First-principles data

| formula | symmetry | theory | net magnetic moment [μB per atom] |
|---|---|---|---|
| KMgPuBr6 | P-31c | r2SCAN+U | 0.56 |
| C6H6CuN2O4 | C2/c | r2SCAN+rVV10 | 0.00 |
| NaCe3S6 | Cmc2_1 | DFT-r2SCAN | 0.00 |
| BiMnPaO6 | P312 | r2SCAN+U | 0.00 |
| Y2Co3NiAs4 | P-4m2 | DFT-r2SCAN | 0.00 |
| TlHgMn2Cl8 | P-1 | r2SCAN+U+rVV10 | 0.75 |
| Ac3ZnFe2O9 | P-3m1 | r2SCAN+U | 0.60 |
| Ti4Ni3Ru | P4/mmm | DFT-r2SCAN | 0.00 |
| MgVF6 | P-1 | r2SCAN+U | 0.12 |
| Li2CuI4 | P-42m | r2SCAN+rVV10 | 0.00 |
| Sc2ZrNi9 | R-3m | DFT-r2SCAN | 0.11 |
| Ni3RhPt12 | P4/mmm | DFT-r2SCAN | 0.46 |